First-principles data

We ran HSE06 on Ag2CdGeSe3Te (space group Cm) and found that its effective mass of electrons is 0.09 m_0.
When ordered Ga<sub>0.25</sub>Al<sub>0.75</sub>As<sub>0.5</sub>Sb<sub>0.5</sub> (space group Pm, no. 6) is calculated with MS2 (remark: doubtful), the effective mass of electrons is 0.19 m_0.
When Ba<sub>3</sub>ScAlBi<sub>4</sub> (space group Cm, no. 8) is calculated with r2SCAN (remark: doubtful), the effective mass of electrons is 0.26 m_0.
When SrSn<sub>2</sub>Te<sub>3</sub> (space group Immm, no. 71) is calculated with PBEsol, the effective mass of electrons is 0.12 m_0.